Calculated properties

Q: What does r2SCAN+rVV10 give for rhombohedral Sn2TeI2 (space group R-3m)?
A: The lowest optical vibration at Γ is 40 cm⁻¹, the highest vibration at Γ, with the longitudinal shift is 145 cm⁻¹ and the mean frequency of the polar vibrations is 41 cm⁻¹.

Q: What does r2SCAN+rVV10 give for monoclinic IrI2Cl (space group C2/m)?
A: The lowest optical vibration at Γ is 60 cm⁻¹ and the highest vibration at Γ, with the longitudinal shift is 289 cm⁻¹.

Q: What does r2SCAN+rVV10 give for tetragonal thallium tetrachloroaurate (space group I41/a)?
A: The lowest optical vibration at Γ is 25 cm⁻¹ and the highest vibration at Γ, with the longitudinal shift is 350 cm⁻¹.

Q: What does r2SCAN+rVV10 give for double perovskite caesium sodium bismuth chloride?
A: The lowest optical vibration at Γ is -18 cm⁻¹ and the highest vibration at Γ, with the longitudinal shift is 287 cm⁻¹.

Q: What does r2SCAN+rVV10 give for tetragonal ThSiTe (space group I4/mmm)?
A: The lowest optical vibration at Γ is -203 cm⁻¹ and the highest vibration at Γ, without the longitudinal shift is 304 cm⁻¹.

Q: What does r2SCAN+rVV10 give for rhombohedral CsSi4Se10H3 (space group R3)?
A: The lowest optical vibration at Γ is 38 cm⁻¹ and the highest vibration at Γ, with the longitudinal shift is 1876 cm⁻¹.

Task: estimate the DFT-PBEsol result for ZrRuAs (space group P-62m).
Answer: lowest optical vibration at Γ 26 cm⁻¹ and highest vibration at Γ, without the longitudinal shift 268 cm⁻¹

Q: What does r2SCAN+rVV10 give for orthorhombic NiK2S2 (space group Immm)?
A: The lowest optical vibration at Γ is 91 cm⁻¹ and the highest vibration at Γ, with the longitudinal shift is 373 cm⁻¹.

Task: estimate the r2SCAN+rVV10 result for monoclinic Bi3LaS6 (space group P21/m).
Answer: lowest optical vibration at Γ 28 cm⁻¹, highest vibration at Γ, with the longitudinal shift 305 cm⁻¹ and mean frequency of the polar vibrations 73 cm⁻¹

Task: estimate the r2SCAN+rVV10 result for BiOI (space group Pnma).
Answer: lowest optical vibration at Γ 30 cm⁻¹, highest vibration at Γ, with the longitudinal shift 550 cm⁻¹ and mean frequency of the polar vibrations 66 cm⁻¹

Task: estimate the r2SCAN+rVV10 result for orthorhombic dipotassium trisulfide (space group Cmc21).
Answer: lowest optical vibration at Γ 64 cm⁻¹ and highest vibration at Γ, with the longitudinal shift 468 cm⁻¹

Task: estimate the r2SCAN+rVV10 result for orthorhombic lead monosulfide (space group Pnma).
Answer: lowest optical vibration at Γ 14 cm⁻¹ and highest vibration at Γ, with the longitudinal shift 262 cm⁻¹

Task: estimate the r2SCAN+rVV10 result for LuInS2 (space group R-3m).
Answer: lowest optical vibration at Γ 39 cm⁻¹, highest vibration at Γ, with the longitudinal shift 291 cm⁻¹ and mean frequency of the polar vibrations 58 cm⁻¹

Q: What does r2SCAN+rVV10 give for orthorhombic AuNaTe (space group Cmcm)?
A: The lowest optical vibration at Γ is -20 cm⁻¹ and the highest vibration at Γ, with the longitudinal shift is 200 cm⁻¹.

Q: What does r2SCAN+rVV10 give for rhombohedral Mg2CuSbS4 (space group R3m)?
A: The lowest optical vibration at Γ is 46 cm⁻¹, the highest vibration at Γ, with the longitudinal shift is 366 cm⁻¹, the lowest polar vibration is 46 cm⁻¹ and the static birefringence is 2.55.

Q: What does r2SCAN+rVV10 give for RbTa(PO4)2 (space group C2/m)?
A: The lowest optical vibration at Γ is 58 cm⁻¹ and the highest vibration at Γ, with the longitudinal shift is 1297 cm⁻¹.